Calculated properties

* Nb<sub>4</sub>CN<sub>2</sub> (I-4m2): PBEsol (remark: without LO-TO splitting) highest optical phonon frequency at Γ 630 1/cm
* TiSnS<sub>4</sub> (C2/m): optB86b-vdW (remark: doubtful: it includes the strain energy of another functional's geometry) enthalpy of formation -0.94 eV/atom